Computed values

tetragonal ReAlGe [I4mm, tetragonal] was studied in r²SCAN+rVV10, where its net magnetization equals 0.00 μB/atom.
rhombohedral Sr₂Hf₇O₁₆ [R3̄, rhombohedral] was studied in HSE06, of the electrons alone, at long wavelengths, where its birefringence equals 0.024 and its refractive index equals 2.000.
L21-Ni₂TiAl was studied in DFT (PBEsol), where its ρ(300 K) equals 42.1 μΩ·cm.
rhombohedral Y₂Zr₂N₃ [R3̄m, rhombohedral] was studied in DFT (PBEsol), where its shear modulus equals 57 GPa and its E-modulus equals 151 GPa.
Within DFT (r2SCAN), orthorhombic YNi₂Ga₅ [Immm, orthorhombic] is found to have a ρ of 7.22 g/cm3, a formation energy with respect to competing phases of 49 meV atom⁻¹, an E_coh of 3.96 eV/atom and a Fermi-level density of states of 0.28 per eV per atom.
Within DFT (r2SCAN), the (001) surface of La7Nb3W4O30 [P-1] is found to have an ionisation energy of 7.19 eV.
Within the Boltzmann equation for a metal (r²SCAN, scaled by Ziman's formula, with PBEsol's spin-orbit correction), YZrPt6 [Fm-3m] (spin-orbit: if heavy) is found to have a phonon contribution to the electrical resistivity at 77 K (Ziman formula) of 2.98 μΩ·cm.
zircon-type lutetium orthoarsenate was studied in DFT (r2SCAN), where its a-axis lattice thermal conductivity at 300 K (r2SCAN, phonon BTE) equals 9.76 W/m·K, its r2SCAN lattice thermal conductivity κL in the b direction at 300 K from the phonon Boltzmann equation equals 9.76 W/m·K, its κph ∥ c (300 K, BTE, r2SCAN) equals 12.43 W/m·K, its phonon MFP at 50% of cumulative κL at 300 K from the Boltzmann transport equation with r2SCAN equals 50.6 nm, its isotopically pure average lattice thermal conductivity at 300 K (r2SCAN, BTE) equals 10.66 W/m·K and its fractional four-phonon contribution to the inverse lifetime of heat-carrying phonons at 300 K from Boltzmann transport theory at the r2SCAN level equals 4.0 %.
Within Boltzmann equation in r²SCAN, tetragonal MnSnO₄ [I4₁md, tetragonal] (temperature: 300) is found to have an average phonon broadening relative to mode frequency at 300 K from the BTE with the r2SCAN functional of 1.07 % and an off-diagonal fraction κOD/κL at 300 K (BTE, r2SCAN) of 2.19 %.
monoclinic Sc₅SiSe₅ [C2/m, monoclinic] was studied in DFT (r2SCAN), where its ρ equals 4.44 g/cm3, its formation energy with respect to competing phases equals 0 meV atom⁻¹, its E_coh equals 5.16 eV/atom and its Fermi-level density of states equals 0.23 per eV per atom.
Within hybrid DFT (HSE06), Gd2O2Se [P-3m1] (remark: with a line 88% as strong at 104 cm⁻¹) is found to have a dominant Raman peak frequency from the HSE06 hybrid functional of 399 cm-1.
Within the Bethe-Salpeter equation for an X-ray absorption spectrum (on r²SCAN's bands), Nd(C4H10O4)Cl3·6H2O [P-1] (remark: at one of O's 10 sites) is found to have a BSE absorption cross-section at the first O K-edge peak of 0.61 Mb.
orthorhombic ZnBeO₂ [Pna2₁, orthorhombic] (temperature: 300) was studied in DFT (r2SCAN), where its κph ∥ c (300 K, BTE, r2SCAN) equals 23.97 W/m·K.
Within G0W0 with spin-orbit coupling, rhombohedral ordered Cd₀.₈Zn₀.₂Se [R3m, rhombohedral] is found to have a calculated Eg of 1.67 eV.
monoclinic Zn₃SeS₂ [Cc, monoclinic] was studied in AMSET without the carriers' screening of phonons (r²SCAN's bands fitted to HSE06's, with spin-orbit coupling), where its ratio of POP to total scattering rate for electrons in the pristine crystal at T = 900 K equals 95 %, its n-type power factor anisotropy at 900 K (AMSET, best-axis peak over worst-axis value at the same doping) equals 1.0, its AMSET power factor at 900 K and optimal electron doping along the most favourable axis equals 4.7 μW/(cm K²), its σ (AMSET, ne = 10¹⁹ cm⁻³, T = 900 K) equals 77 S/cm and its AMSET-calculated mobility at 900 K for an electron concentration of 10¹⁹ cm⁻³ equals 48 cm²/(V s).
Ag2CdGeTe4 [I-4] was studied in hybrid DFT (HSE06), where its volume per atom equals 32.5 Å³/atom.
Within G₀W₀@HSE06 with spin-orbit coupling, hexagonal CaNb₂N₃ [P6₃/mcm, hexagonal] is found to have an E_inv (G0W0, negative for inverted bands) of -0.62 eV and a G0W0 class margin of 0.13 eV.
Within G₀W₀@r²SCAN, V3Re [Fm-3m] is found to have a hot-electron lifetime at 2 eV (G0W0) of 10.1 fs, a G0W0 electron inelastic mean free path at 2 eV of 4.5 nm, a G0W0 electron inelastic mean free path at 5 eV of 1.1 nm, a hot-hole lifetime at 2 eV (G0W0) of 5.3 fs and an inelastic mean free path (IMFP) of 2 eV holes from G₀W₀ of 1.4 nm.
Within r²SCAN with independent particles and HSE06's gap, where absorption reaches 1 per μm, orthorhombic ordered Mg₀.₅Zn₀.₅S [Pna2₁, orthorhombic] is found to have a photon energy at which the absorption coefficient reaches 1 μm⁻¹ of 4.00 eV.
Within DFT (r2SCAN), L12 scandium trialuminide(221) is found to have a work function φ of 4.04 eV.
tetragonal Fe₂Co₃ [I4/mmm, tetragonal] was studied in DFT (r2SCAN), where its imaginary part of the interband dielectric function averaged over 800–2500 nm equals 19.9, its ⟨σ_abs⟩/V over the 700–1350 nm band for a small sphere in H₂O equals 6.0 μm² per μm³ and its ⟨σ_abs⟩/V over the 400–700 nm band for a small sphere in H₂O equals 13.6 μm² per μm³.
Within r²SCANh, Cu2BeGeS4 [I-4] is found to have a net magnetization of 0.00 μB/atom.
Within r²SCANh, MgGeAs2 [I-42d] is found to have a clamped-ion dielectric permittivity ε(∞) of 9.30, a min ω_opt(Γ) of 79 cm-1 and a highest phonon frequency at Γ with the non-analytical term correction of 328 cm-1.
Within r²SCAN+rVV10, tetragonal La₂BiTe [I4₁/amd, tetragonal] is found to have a transparency bandwidth above the lowest plasmon energy of 0.19 eV, a width of the spectral range with hyperbolic behavior of 0.00 eV, a chroma C* of 3, a lightness in CIE L*a*b* colour space of 63, a redness (a*) of -1 and a CIE b* of -2.